First-principles data

## CCHCHCC* dissociation into CHCC* and CHC* on Mo(110)
harmonic transition-state theory on RPBE//rev-vdW-DF2 results
log10 of the forward rate coefficient in s⁻¹ at 200 °C: 1.6
log10 of the forward rate coefficient in s⁻¹ at 300 °C: 3.6
log10 of the forward rate coefficient in s⁻¹ at 400 °C: 5.1
log10 kb (s⁻¹ per site, unit coverages) at 300 °C: 0.6

## the reaction Ti(N(CH3)2)2(NH3)Cl* → Ti(N(CH3)2)2(HCl)(NH2)* on N/Ti-terminated TiN(100)
harmonic transition-state theory on RPBE//rev-vdW-DF2 results
log10 of the forward rate coefficient in s⁻¹ at 200 °C: -2.6
log10 of the forward rate coefficient in s⁻¹ at 300 °C: 0.2
log10 of the forward rate coefficient in s⁻¹ at 400 °C: 2.3

## reaction Al(CH3CH(CH2)CH3)(iPr-amd)* → Al(CH3CH(CH2)CH3)* + iPr-amd* on Al-terminated θ-CuAl2(001), iPr-amd: N,N'-diisopropylacetamidinate
harmonic transition-state theory on rev-vdW-DF2 results
remark: this method missed its lab check on barriers; the saddle has no imaginary mode on a rigid slab; DFT didn't follow the whole path
log10 of the forward rate coefficient in s⁻¹ at 200 °C: 2.0
log10 of the forward rate coefficient in s⁻¹ at 300 °C: 4.0
log10 of the forward rate coefficient in s⁻¹ at 400 °C: 5.4
log10 kb (s⁻¹ per site, unit coverages) at 300 °C: 3.5

## SiCl₃* dissociation to SiCl₂* and Cl* on Mo/Si-terminated t-MoSi₂(110)
harmonic transition-state theory on RPBE//rev-vdW-DF2 results
log10 of the forward rate coefficient in s⁻¹ at 200 °C: 13.0
log10 of the forward rate coefficient in s⁻¹ at 300 °C: 13.1
log10 of the forward rate coefficient in s⁻¹ at 400 °C: 13.1
log10 kb (s⁻¹ per site, unit coverages) at 300 °C: 10.0

## step from cyclo[C(CHCH₂)CHCHCHCHCH]* and O* (initial state) to cyclo[C(CHCH)CHCHCHCHCH]* and OH* (final state) on the Ru(0001) facet
harmonic transition-state theory on optB88-vdW//rev-vdW-DF2 results
remark: the same calculation in rev-vdW-DF2 missed its lab check on barriers
log10 of the site-normalized forward rate constant in s⁻¹ at unit coverages, 200 °C: -2.3
log10 of the site-normalized forward rate constant in s⁻¹ at unit coverages, 300 °C: 0.4
log10 of the site-normalized forward rate constant in s⁻¹ at unit coverages, 400 °C: 2.3
log10 kb (s⁻¹ per site, unit coverages) at 300 °C: 4.5

## cleavage of adsorbed CH₂C into CH₂* and C* at the CsCl-type RuSi(110) surface terminated by Ru and Si atoms
harmonic transition-state theory on rev-vdW-DF2 results
remark: this method missed its lab check on barriers
log10 of the forward rate coefficient in s⁻¹ at 200 °C: -9.9
log10 of the forward rate coefficient in s⁻¹ at 300 °C: -5.9
log10 of the forward rate coefficient in s⁻¹ at 400 °C: -3.1
log10 kb (s⁻¹ per site, unit coverages) at 300 °C: 4.5

## PF₂(ads) → PF(ads) + F(ads) on Ni-terminated δ-Ni₂Si(100) (axes b < a < c)
harmonic transition-state theory on r2SCAN+rVV10//rev-vdW-DF2 results
remark: the same calculation in rev-vdW-DF2 missed its lab check on barriers
log10 of the forward rate coefficient in s⁻¹ at 200 °C: 1.6
log10 of the forward rate coefficient in s⁻¹ at 300 °C: 3.5
log10 of the forward rate coefficient in s⁻¹ at 400 °C: 4.9
log10 kb (s⁻¹ per site, unit coverages) at 300 °C: 1.7

## ligand dissociation (Al(CH₃CH(CH₂)CH₃)3F* → Al(CH₃CH(CH₂)CH₃)2F* + CH₃CH(CH₂)CH₃*) on the Al termination of Al₃Ta(110)
harmonic transition-state theory on RPBE//rev-vdW-DF2 results
remark: the barrier may be too low, as DFT didn't follow the whole path
log10 of the forward rate coefficient in s⁻¹ at 200 °C: 6.2
log10 of the forward rate coefficient in s⁻¹ at 300 °C: 7.3
log10 of the forward rate coefficient in s⁻¹ at 400 °C: 8.1
log10 kb (s⁻¹ per site, unit coverages) at 300 °C: 4.1

## H loss from Ta(NH₂)F₂* to give Ta(NH)F₂* and H* on the N-terminated (101̄1) facet of epsilon-TaN
harmonic transition-state theory on rev-vdW-DF2 results
remark: this method missed its lab check on barriers
log10 of the forward rate coefficient in s⁻¹ at 200 °C: 3.2
log10 of the forward rate coefficient in s⁻¹ at 300 °C: 4.9
log10 of the forward rate coefficient in s⁻¹ at 400 °C: 6.1
log10 kb (s⁻¹ per site, unit coverages) at 300 °C: -5.5

## *Rh(CH₂CHCH₂)₃ + *O → *Rh(CH₂CHCH₂)₂(CH₂CHCH) + *OH on Rh(111)
harmonic transition-state theory on r2SCAN+rVV10//rev-vdW-DF2 results
remark: the same calculation in rev-vdW-DF2 missed its lab check on barriers; a lower path, on which other bonds change too, may exist; the slab's lower magnetic state isn't used
log10 of the site-normalized forward rate constant in s⁻¹ at unit coverages, 200 °C: 6.0
log10 of the site-normalized forward rate constant in s⁻¹ at unit coverages, 300 °C: 7.2
log10 of the site-normalized forward rate constant in s⁻¹ at unit coverages, 400 °C: 8.1
log10 kb (s⁻¹ per site, unit coverages) at 300 °C: -13.4

## CH₃NH₂* → CH₃* + NH₂* on Si-terminated NbSi₂(101̄2)
harmonic transition-state theory on r2SCAN+rVV10//rev-vdW-DF2 results
remark: the same calculation in rev-vdW-DF2 missed its lab check on barriers; the surface itself rearranges
log10 of the forward rate coefficient in s⁻¹ at 200 °C: -2.3
log10 of the forward rate coefficient in s⁻¹ at 300 °C: 0.6
log10 of the forward rate coefficient in s⁻¹ at 400 °C: 2.7

## H₂* + Cl* → HCl* + H* on Cu(111)
harmonic transition-state theory on optB88-vdW//rev-vdW-DF2 results
remark: the same calculation in rev-vdW-DF2 missed its lab check on barriers
log10 of the site-normalized forward rate constant in s⁻¹ at unit coverages, 200 °C: -0.8
log10 of the site-normalized forward rate constant in s⁻¹ at unit coverages, 300 °C: 1.0
log10 of the site-normalized forward rate constant in s⁻¹ at unit coverages, 400 °C: 2.2
log10 kb (s⁻¹ per site, unit coverages) at 300 °C: 9.8

## reaction Al(N(CH3)2)2(CH3)* → Al(N(CH3)2)2* + CH3* on Al-terminated γ-TiAl(110)
harmonic transition-state theory on RPBE//rev-vdW-DF2 results
remark: the saddle has no imaginary mode on a rigid slab
log10 of the forward rate coefficient in s⁻¹ at 200 °C: 5.4
log10 of the forward rate coefficient in s⁻¹ at 300 °C: 6.7
log10 of the forward rate coefficient in s⁻¹ at 400 °C: 7.7
log10 kb (s⁻¹ per site, unit coverages) at 300 °C: 5.9
log10 of the reaction probability per incident gas molecule at 300 °C: -3.9

## Al(N(CH₃)₂)2(acac)* dissociation into Al(N(CH₃)₂)2* and acac* on Al/Ir-terminated IrAl(110), acac: acetylacetonate
harmonic transition-state theory on rev-vdW-DF2 results
remark: this method missed its lab check on barriers; the saddle has no imaginary mode on a rigid slab; the barrier may be too low, as DFT didn't follow the whole path
log10 of the forward rate coefficient in s⁻¹ at 200 °C: 5.5
log10 of the forward rate coefficient in s⁻¹ at 300 °C: 7.2
log10 of the forward rate coefficient in s⁻¹ at 400 °C: 8.5
log10 kb (s⁻¹ per site, unit coverages) at 300 °C: 7.8
log10 of the reaction probability per incident gas molecule at 300 °C: 0.0

## splitting of surface-bound SiCH₃ into surface-bound CH₃ and one silicon adatom on the cobalt/silicon-terminated (100) face of CoSi
harmonic transition-state theory on rev-vdW-DF2 results
remark: this method missed its lab check on barriers
log10 of the forward rate coefficient in s⁻¹ at 200 °C: 3.4
log10 of the forward rate coefficient in s⁻¹ at 300 °C: 5.0
log10 of the forward rate coefficient in s⁻¹ at 400 °C: 6.1
log10 kb (s⁻¹ per site, unit coverages) at 300 °C: 7.0

## CH₃NC(CH₂)N* → CH₂NC(CH₂)N* + H* on the Si-terminated NiSi₂(111) surface
harmonic transition-state theory on r2SCAN+rVV10//rev-vdW-DF2 results
remark: the same calculation in rev-vdW-DF2 missed its lab check on barriers
log10 of the forward rate coefficient in s⁻¹ at 200 °C: 0.9
log10 of the forward rate coefficient in s⁻¹ at 300 °C: 3.1
log10 of the forward rate coefficient in s⁻¹ at 400 °C: 4.6
log10 kb (s⁻¹ per site, unit coverages) at 300 °C: 6.1

## elementary step chain-C6* → CCCC* + C2* over Ir(111), chain-C6: a chain of bare carbon atoms
harmonic transition-state theory on RPBE//rev-vdW-DF2 results
log10 of the forward rate coefficient in s⁻¹ at 200 °C: -10.5
log10 of the forward rate coefficient in s⁻¹ at 300 °C: -6.4
log10 of the forward rate coefficient in s⁻¹ at 400 °C: -3.6
log10 kb (s⁻¹ per site, unit coverages) at 300 °C: 1.9

## cleavage of iodine from surface-bound SiI₃OH, with SiI₂OH and I both staying adsorbed, on tetragonal WSi₂(112) terminated by silicon
harmonic transition-state theory on optB88-vdW//rev-vdW-DF2 results
remark: the same calculation in rev-vdW-DF2 missed its lab check on barriers
log10 of the forward rate coefficient in s⁻¹ at 200 °C: 11.1
log10 of the forward rate coefficient in s⁻¹ at 300 °C: 11.4
log10 of the forward rate coefficient in s⁻¹ at 400 °C: 11.7
log10 kb (s⁻¹ per site, unit coverages) at 300 °C: -2.5
log10 of the reaction probability per incident gas molecule at 300 °C: -0.1

## the reaction MoOBr4* → MoOBr3* + Br* on Mo/N-terminated β-Mo2N(001)
harmonic transition-state theory on rev-vdW-DF2 results
remark: this method missed its lab check on barriers
log10 of the forward rate coefficient in s⁻¹ at 200 °C: 12.4
log10 of the forward rate coefficient in s⁻¹ at 300 °C: 12.4
log10 of the forward rate coefficient in s⁻¹ at 400 °C: 12.4
log10 kb (s⁻¹ per site, unit coverages) at 300 °C: 1.8
log10 of the reaction probability per incident gas molecule at 300 °C: 0.0

## dissociation step *AlH(CH₃) → *AlH + *CH₃ on the (110) facet of CoAl terminated by both Al and Co
harmonic transition-state theory on RPBE//rev-vdW-DF2 results
log10 of the forward rate coefficient in s⁻¹ at 200 °C: -6.9
log10 of the forward rate coefficient in s⁻¹ at 300 °C: -3.5
log10 of the forward rate coefficient in s⁻¹ at 400 °C: -1.2
log10 kb (s⁻¹ per site, unit coverages) at 300 °C: 5.6

## SiCl₂N(CH₃)₂* → SiClN(CH₃)₂* + Cl* on the Si-terminated Mo₃Si(110) surface
harmonic transition-state theory on RPBE//rev-vdW-DF2 results
log10 of the forward rate coefficient in s⁻¹ at 200 °C: 8.8
log10 of the forward rate coefficient in s⁻¹ at 300 °C: 9.6
log10 of the forward rate coefficient in s⁻¹ at 400 °C: 10.1
log10 kb (s⁻¹ per site, unit coverages) at 300 °C: 9.3

## elementary step NiCl₂* + SiI₃* → NiCl* + SiClI₃* on Ni/Si-terminated NiSi(111)
harmonic transition-state theory on r2SCAN+rVV10//rev-vdW-DF2 results
remark: the same calculation in rev-vdW-DF2 missed its lab check on barriers; further bonds break past the saddle
log10 of the site-normalized forward rate constant in s⁻¹ at unit coverages, 200 °C: 0.7
log10 of the site-normalized forward rate constant in s⁻¹ at unit coverages, 300 °C: 2.9
log10 of the site-normalized forward rate constant in s⁻¹ at unit coverages, 400 °C: 4.4

## the reaction Ti(N(CH3)2)4* → Ti(CH3NCH2)(N(CH3)2)3* + H* on Al-terminated Al3Ti(110)
harmonic transition-state theory on r2SCAN+rVV10//rev-vdW-DF2 results
remark: the same calculation in rev-vdW-DF2 missed its lab check on barriers; the barrier may be too low, as DFT didn't follow the whole path
log10 of the forward rate coefficient in s⁻¹ at 200 °C: 0.7
log10 of the forward rate coefficient in s⁻¹ at 300 °C: 3.0
log10 of the forward rate coefficient in s⁻¹ at 400 °C: 4.6
log10 kb (s⁻¹ per site, unit coverages) at 300 °C: 3.1
log10 of the reaction probability per incident gas molecule at 300 °C: -6.1

## reaction NH₃* + Cl* → NH₂* + HCl* on the Al/Sc-terminated Al₃Sc(111) surface
harmonic transition-state theory on rev-vdW-DF2 results
remark: this method missed its lab check on barriers
log10 of the site-normalized forward rate constant in s⁻¹ at unit coverages, 200 °C: -2.9
log10 of the site-normalized forward rate constant in s⁻¹ at unit coverages, 300 °C: -0.4
log10 of the site-normalized forward rate constant in s⁻¹ at unit coverages, 400 °C: 1.4
log10 kb (s⁻¹ per site, unit coverages) at 300 °C: 10.1

## CH₃CH(C)NCHCNC(CH₂)CH₂* → CH₃CH(C)NCHCNC(CH)CH₂* + H* on Ni(111)
harmonic transition-state theory on RPBE//rev-vdW-DF2 results
log10 of the forward rate coefficient in s⁻¹ at 200 °C: 1.3
log10 of the forward rate coefficient in s⁻¹ at 300 °C: 3.5
log10 of the forward rate coefficient in s⁻¹ at 400 °C: 5.0
log10 kb (s⁻¹ per site, unit coverages) at 300 °C: 6.7

## conversion of adsorbed Ta(CH₃)₃Cl₂ and adsorbed SiCl₃ into adsorbed Ta(CH₃)₃Cl and adsorbed SiCl₄ on Si-terminated TaSi₂(101̄2)
harmonic transition-state theory on r2SCAN+rVV10//rev-vdW-DF2 results
remark: the same calculation in rev-vdW-DF2 missed its lab check on barriers
log10 of the site-normalized forward rate constant in s⁻¹ at unit coverages, 200 °C: -4.8
log10 of the site-normalized forward rate constant in s⁻¹ at unit coverages, 300 °C: -1.7
log10 of the site-normalized forward rate constant in s⁻¹ at unit coverages, 400 °C: 0.6
log10 kb (s⁻¹ per site, unit coverages) at 300 °C: 3.1

## CH₃NH* → CH₃N* + H* on W(110)
harmonic transition-state theory on optB88-vdW//rev-vdW-DF2 results
remark: the same calculation in rev-vdW-DF2 missed its lab check on barriers
log10 of the forward rate coefficient in s⁻¹ at 200 °C: 9.7
log10 of the forward rate coefficient in s⁻¹ at 300 °C: 10.4
log10 of the forward rate coefficient in s⁻¹ at 400 °C: 10.9
log10 kb (s⁻¹ per site, unit coverages) at 300 °C: -0.2

## surface reaction cyclo[C(CCH₃)CHCHCHCH](ads) → cyclo[C(CCH₃)CCHCHCH](ads) + H(ads) on NiAl(110) with mixed Al/Ni termination
harmonic transition-state theory on optB88-vdW//rev-vdW-DF2 results
remark: the same calculation in rev-vdW-DF2 missed its lab check on barriers
log10 of the forward rate coefficient in s⁻¹ at 200 °C: 7.9
log10 of the forward rate coefficient in s⁻¹ at 300 °C: 8.8
log10 of the forward rate coefficient in s⁻¹ at 400 °C: 9.5
log10 kb (s⁻¹ per site, unit coverages) at 300 °C: 8.0

## reaction SiHCl2* → SiHCl* + Cl* on Si-terminated ZrSi2(021) (axes c < a < b)
harmonic transition-state theory on optB88-vdW//rev-vdW-DF2 results
remark: the same calculation in rev-vdW-DF2 missed its lab check on barriers
log10 of the forward rate coefficient in s⁻¹ at 200 °C: 7.9
log10 of the forward rate coefficient in s⁻¹ at 300 °C: 8.7
log10 of the forward rate coefficient in s⁻¹ at 400 °C: 9.2
log10 kb (s⁻¹ per site, unit coverages) at 300 °C: 3.8

## *SiH₂I₂ → *SiHI₂ + *H on the Co/Si-terminated CoSi₂(110) facet
harmonic transition-state theory on r2SCAN+rVV10//rev-vdW-DF2 results
remark: the same calculation in rev-vdW-DF2 missed its lab check on barriers; it probably has a faster way to split; no saddle was found on the path
log10 of the forward rate coefficient in s⁻¹ at 200 °C: 10.3
log10 of the forward rate coefficient in s⁻¹ at 300 °C: 10.9
log10 of the forward rate coefficient in s⁻¹ at 400 °C: 11.3
log10 kb (s⁻¹ per site, unit coverages) at 300 °C: 1.0
log10 of the reaction probability per incident gas molecule at 300 °C: 0.0